Computed values

Compound & Symmetry & Theory & Result \\
\hline
KNpCl$_5$ & C2/c, #15 & HSE06 & calculated electronic band gap 3.33 eV \\
ZrNiAl$_2$ & Pnma, #62 & r²SCAN & imaginary part of the interband dielectric function at 3 eV 13; imaginary part of the interband dielectric function at 5 eV 11 \\
Ca$_3$Pt$_2$Au & P4/mmm, #123 & r²SCAN & imaginary part of the interband dielectric function at 3 eV 5.3; imaginary part of the interband dielectric function at 5 eV 4.3 \\
MgNi3B2 & P6422 & r²SCAN & zz component of the Mg electric-field-gradient tensor in its principal axis system -1.24 ×10²¹ V/m²; EFG asymmetry (Mg) 0.31; Mg quadrupolar coupling constant C$_Q$ (absolute value) 5.98 MHz; Mg NQR frequency ν$_{NQR}$ (highest line) 1.76 MHz; zz component of the B electric-field-gradient tensor in its principal axis system 0.64 ×10²¹ V/m²; EFG asymmetry (B) 0.86 \\